## monoclinic YZn9Zr2 in C2/m, Hf(Zr) center, 1-in-6 replacement
r²SCAN results
unit-cell parameter a: 9.092 Å
lattice parameter b: 5.246 Å
c: 8.827 Å
⟨d_NN⟩ (dopant site, 16-fold coordination): 3.089 Å
relative change in volume per atom: -0.240 %

## MgZr2Mo in P4/mmm
GGA-PBEsol results
heat of formation: -0.01 eV atom⁻¹

## Hf4S3Se3Te2 in P1
v2-sregTM results
electronic DOS in a window of about ±0.4 eV centered on the Fermi energy: 0.166 states/eV per atom

## orthorhombic Cu5PtSc6 in Cmmm
GGA-PBEsol results
Debye temperature from elastic constants: 342.0 K

## tetragonal CuZr8 in I4/mmm, (001) facet, 8.4 Å slab
HSE06 results
remark: doubtful: it includes the strain energy of another functional's geometry
surface energy σ: 1.41 J/m2

## Cr4Ru, film, in (100) orientation,, ~10 Å slab cut parallel to {210} of the cubic parent structure, with W occupying the outermost Cr sites
HSE06 results
workfunction: 4.23 eV

## Mn2Fe5 in P-1, (001) surface, 12.3 Å film
r²SCAN results
net spin moment: 3.05 Bohr magnetons per atom

## cubic Br6Cs2Ta in Fm-3m, neutral Vac(Cs) center, pure-element reservoirs, 36-atom supercell
LDA results
remark: doubtful: it includes the strain energy of another functional's geometry
formation energy: 3.23 eV

## hexagonal Ga2NiSc6 in P-62m
GAM results
electronic DOS in a window of about ±0.4 eV centered on the Fermi energy: 1.356 states/eV per atom
maximum local spin moment: 0.000 Bohr magnetons

## CaMnGe2O7 in C2, Pb substituting for Ge, 1 in 6
HSE06 results
substitution energy E_sub: 3.76 eV

## tetragonal Ge2MoSi4W2 in I4mm
BEEF-vdW results
electronic DOS in a window of about ±0.4 eV centered on the Fermi energy: 0.170 states/eV per atom

## BaCoGa4 in Pmma, Cu substituting for Co, 1 in 4
r²SCAN results
unit-cell parameter a: 7.746 Å
lattice parameter b: 4.023 Å
c: 7.818 Å
⟨d_NN⟩ (dopant site, 8-fold coordination): 2.573 Å
relative change in volume per atom: 1.149 %